Calculated properties

| Compound | Functional | Remark | Result |
|---|---|---|---|
| a Σ11(332) grain boundary in W with O in hole 3 and H for its roomy atom | r2SCAN meta-GGA | - | segregation energy per defect -1.57 eV; boundary energy 0.42 J/m²; excess volume 1.12 Å; specific resistance 2.091 fΩ m² |
| Rh Σ13(134) GB with interstitial S at site 3 | HSE06 (our DFT code, on a learned potential's structure, mesh ang: 11.9) | - | segregation energy per defect -2.86 eV |
| Se_Si defect at film site 1 of Si/a-Hf0.50Si0.50 interface sample 4 (coordination environment: 3 Hf, 3 Si) | HSE06 + spin-orbit coupling | - | segregation energy from the bulk -2.76 eV; shift of the electron barrier 0.017 eV |
| Σ27(552) GB in Mo | LDA (CP2K, unrelaxed, basis: double-ζ polarised, grid ry: 600, mesh ang: 28, reach ang: 12, transmission mesh ang: 130) | - | specific resistance 0.696 fΩ m² |
| B-for-Ge substitution at plane 3, site 3 (2 Ge + 2 Si coordination) in a-Ti0.50(Si,Ge)0.50-on-Si0.5Ge0.5 contact sample 1 | r2SCAN (our DFT code, unrelaxed, k points: 4) | - | segregation energy from the bulk -0.31 eV; shift of the electron barrier 0.584 eV |
| O2 on the Ru(0001) surface with 1/2 monolayer of preadsorbed oxygen | BEEF-vdW (VASP, free layers: 2, k points: 12, layers: 4) | - | O2 dissociation barrier 0.00 eV; O2 dissociative adsorption energy -3.30 eV; work function before O2 arrives 6.19 eV |
| Rh Σ13(134) GB with interstitial F at site 2 | r2SCAN (VASP, on a learned potential's structure, coarse mesh) | - | segregation energy per defect -2.41 eV |
| Ru (20-21) GB decorated with S on the contracted substitutional site | LDA (VASP, on a learned potential's structure, mesh ang: 32) | - | segregation energy per defect -0.93 eV; boundary energy 0.48 J/m² |
| O/Os(0001) (ε = +0.5%) | RPA (GPAW, free layers: 2, layers: 4) | - | O adsorption energy from 1/2 to 1 ML -1.56 eV |
| P-doped a-Ti0.50Ge0.50/Ge contact (sample 1, dopant on Ge site 1 in plane 3, with 4 Ge neighbors) | r2SCAN meta-GGA | - | volume added by the dopant -0.234 Å³; energy left once the dopant is taken out 0.00023 eV; volume change left once the dopant is taken out, in size 0.28 Å³ |
| insertion reaction of GaH with the H3SiH2Si–NH2 σ bond | CCSD(T) at the basis limit | - | insertion barrier 59.74 kJ/mol; reaction energy -96.02 kJ/mol |
| Ga jump along Si⁰–Si³⁺–O at Si(001)/SiO2 with interface roughness (entry 2, d_Si–Si = 2.27 Å, θ_Si–O–Si = 124°, q = +1) | HSE06 (VASP, on relaxed structures, arrangements: 3, test path: True) | - | migration barrier 4.09 eV |
| insertion reaction of Al(NH2) with the H3Si–SH σ bond | MP2 (PySCF, basis: jun-cc-pV(Q+d)Z) | - | binding energy of the complex 12.08 kJ/mol |
| wide model 1 of the a-Ti0.50Si0.50/Si interface with B_Si in plane 4 (site 1, 4 Si in the first shell) | r2SCAN (VASP, unrelaxed) | - | segregation energy from the bulk -0.75 eV; shift of the electron barrier 0.296 eV |
| a Σ5(310) grain boundary in Cu with O in hole 1 | r2SCAN (CP2K, on a learned potential's structure, mesh ang: 28, transmission mesh ang: 130) | - | specific resistance 0.934 fΩ m² |
| P-doped a-Ti0.50(Si,Ge)0.50/Si0.5Ge0.5 interface (sample 15, dopant on Si site 2 of the film, next to 1 Ti, 2 Ge and 2 Si) | r2SCAN meta-GGA | - | volume added by the dopant -1.94 Å³; energy left once the dopant is taken out 0.0011 eV; volume change left once the dopant is taken out, in size 0.44 Å³ |
| Al-for-Ge substitution at plane 3, site 3 (2 Ge + 2 Si coordination) in a-Ti0.50(Si,Ge)0.50-on-Si0.5Ge0.5 contact sample 10 | r2SCAN meta-GGA | - | volume added by the dopant -3.53 Å³; energy left once the dopant is taken out 0.00014 eV; volume change left once the dopant is taken out, in size 0.092 Å³ |
| sample 1 of Si0.5Ge0.5 contacted by amorphous Ti0.50(Si,Ge)0.50 with the Si atom at site 1 of plane 3 (adjacent to 2 Ge and 2 Si) replaced by As | HSE06 + spin-orbit coupling | - | segregation energy from the bulk -0.59 eV; shift of the electron barrier -0.644 eV |
| oxygen on the Ir(111)-supported Pt monolayer following 30 L O2 exposure at 400 K | the mean of r2SCAN and BEEF-vdW | - | adsorption energy of the last O atoms -0.64 eV; mean O adsorption energy -0.57 eV |
| Si⁰→Si¹⁺→O hop of boron at the (110)-oriented Si/SiO2 interface (structural model A, entry no. 18, Si–Si = 2.39 Å, Si–O–Si = 139°) with -1.2% applied strain | HSE06 hybrid DFT | - | migration barrier 1.30 eV |
| vanadium (110) surface with adsorbed O from an O2 exposure of 200 × 10⁻⁶ Torr·s at 400 K | BEEF-vdW (VASP) | - | adsorption energy of the last O atoms -2.25 eV; mean O adsorption energy -4.05 eV |
| oxygen on Zr(0001), after 100 L of O2 at 250 K | the mean of r2SCAN and BEEF-vdW | a bulk oxide is more stable | adsorption energy of the last O atoms -4.82 eV; mean O adsorption energy -5.61 eV |
| Ga_Si at the a-Ti0.50Si0.50/Si interface (wide sample 3, layer 2, site 6, nearest neighbors: 2 Ti, 4 Si) | HSE06 (VASP, unrelaxed, spin: True) | - | segregation energy from the bulk -1.21 eV; shift of the electron barrier 0.074 eV |
| a Σ9(114) grain boundary in Cu, second form, with C in hole 1 and C for its roomy atom | r2SCAN (our DFT code, on a learned potential's structure) | - | specific resistance 0.476 fΩ m² |